| Formula | Case | Method | Remark | Mean energy of formation per adsorbate from NH3(g) and H2(g) at 13.0 per nm² [eV] |
|---|---|---|---|---|
| NH2* on N/Ti-terminated TiN(100) | A = 1.07 nm² | optB88-vdW//rev-vdW-DF2 | not checked against measurements; the surface itself rearranges; at best metastable in rev-vdW-DF2; a forced packing, past saturation | 0.06 |